When Sc2TiRu3Si3 (#38) is calculated with r²SCAN, the electronic density of states near the Fermi level (within about 0.2 eV) is 0.331 states/eV per atom.
When ScZn2Sb (#139) is calculated with GGA-PBEsol, the electronic density of states near the Fermi level (within about 0.2 eV) is 0.600 states/eV per atom, the ⟨vF⟩ is 5.767 10⁵ m/s, the intraband plasma frequency ωp (isotropic average) is 5.744 eV, the in-plane Drude plasma frequency is 5.476 eV, the Drude plasma energy ħω_p along the c axis is 6.246 eV and the orientation-averaged ρλ product is 9.674 10⁻¹⁶ Ω m².
We ran OFR2 on RhGe2 (#225) (same cell size and shape as RhSn2) and found that its electronic density of states near the Fermi level (within about 0.2 eV) is 0.515 states/eV per atom and its ⟨vF⟩ is 6.493 10⁵ m/s.
When Ti2Au2Cu2InAl (P-4m2) is calculated with BEEF-vdW, the electronic density of states near the Fermi level (within about 0.2 eV) is 0.564 states/eV per atom.
We ran HSE on GaAlAsBi (#160) and found that its electronic density of states near the Fermi level (within about 0.2 eV) is 0.029 states/eV per atom.
When InNiSn (#216) is calculated with WC, the electronic density of states near the Fermi level (within about 0.2 eV) is 0.370 states/eV per atom and the ⟨vF⟩ is 9.277 10⁵ m/s.
When Ta2SiB (P63/mmc) is calculated with HSE, the electronic density of states near the Fermi level (within about 0.2 eV) is 0.343 states/eV per atom.
We ran r2SCAN+rVV10 on Ti3Co2Ni3 (#189) and found that its electronic density of states near the Fermi level (within about 0.2 eV) is 0.843 states/eV per atom.
When InGa4PBi4 (#160) is calculated with r²SCAN, the electronic density of states near the Fermi level (within about 0.2 eV) is 0.110 states/eV per atom.
When CaAuCuGe2 (I-4m2) is calculated with GGA-PBEsol, the electronic density of states near the Fermi level (within about 0.2 eV) is 0.308 states/eV per atom, the shear modulus (VRH average) is 22.66 GPa, the Hill-averaged Young's modulus is 62.48 GPa, the C11 is 138.4 GPa, the C12 is 31.49 GPa and the C13 is 75.20 GPa.
We ran LDA on La2TiTe (#166) (same cell size and shape as La2IrTe) and found that its electronic density of states near the Fermi level (within about 0.2 eV) is 1.602 states/eV per atom, its ⟨vF⟩ is 2.188 10⁵ m/s, its spin polarization P close to the Fermi level is 36.50 % and its highest spin moment of any atom is 0.996 Bohr magnetons.
When Sc4AsSbBi2 (#10) is calculated with TM, the electronic density of states near the Fermi level (within about 0.2 eV) is 0.201 states/eV per atom.
When BaAuCuZn (#160) is calculated with GGA-PBEsol, the electronic density of states near the Fermi level (within about 0.2 eV) is 0.528 states/eV per atom, the ⟨vF⟩ is 5.673 10⁵ m/s, the shear modulus (VRH average) is 21.02 GPa, the Hill-averaged Young's modulus is 55.74 GPa, the C11 is 105.3 GPa and the C12 is 48.35 GPa.
We ran GGA-PBEsol on LiCu3 (#221) ([110]–[001] shear strain: +1.2%) and found that its electronic density of states near the Fermi level (within about 0.2 eV) is 0.345 states/eV per atom, its strain-induced change in total energy is 0.323 meV atom⁻¹ and its tangential stress is 0.786 GPa.
We ran r²SCAN on Si2CGe (#42) and found that its electronic density of states near the Fermi level (within about 0.2 eV) is 0.035 states/eV per atom.
When MoIr (#38) is calculated with LAK, the electronic density of states near the Fermi level (within about 0.2 eV) is 0.664 states/eV per atom.